First-principles data

compound & case & functional & remark & result \\
\hline
OH-terminated wurtzite ZnO(0001) with a bridging hydroxyl density of 5.6 nm⁻² & reaction HfCl4 → HfCl3* + Cl* at a full inhibitor layer of (dimethylamino)trimethylsilane (bound by SiMe3(NMe2) + H* → SiC3H9* + C2H7N; 2.8 per nm²), slab cell with a surface area of 1.44 nm² & HSE06-D3(BJ)//r2SCAN+rVV10 & not checked against measurements; a product has no bond to the surface, and might desorb; a surface atom is drawn up, over an unknown barrier; the polar slab has an unscreened field & reaction energy to the adsorbed products, relative to the separated reactants -0.85 eV \\
a-SiO2 (4.1 OH/nm²) & reaction [C6H5O3P]H* + HfCl4 → [C6H5O3P]HfCl3* + HCl at a full inhibitor layer of phenylphosphonic acid (bound by PhPO3H2 + OH* → PC6H6O3* + H2O; 3.4 per nm²), slab cell with a surface area of 1.45 nm² & rev-vdW-DF2//r2SCAN+rVV10 & not checked against measurements; a chelated product may be lower; one patch of a glass that a learned potential made; the slab has a lower form & overall energy change of reaction from isolated reactants to isolated products 0.44 eV \\
β-Si3N4(0001) with 6.0 OH/nm² and 6.0 NH/nm² & reaction O-H* + Ru(C6H6)(chd) → O-Ru(chd)(C6H6·H)* (Ru(C6H6)(chd) = (benzene)(1,3-cyclohexadiene)ruthenium), slab cell with a surface area of 1.50 nm² & ωB97M-V//r2SCAN+rVV10 & not checked against measurements; the slab has a lower form & reaction energy to the adsorbed products, relative to the separated reactants 0.27 eV \\
bare W(110) & reaction SiH3(NSi2H6) → SiH3* + NSi2H6* at a full inhibitor layer of aniline (bound by aniline → C6H6N* + ½ H2; 2.7 per nm²), 1.48 nm² cell & rev-vdW-DF2//r2SCAN+rVV10 & not checked against measurements; other bonds change too & reaction energy to the adsorbed products, relative to the separated reactants -1.18 eV \\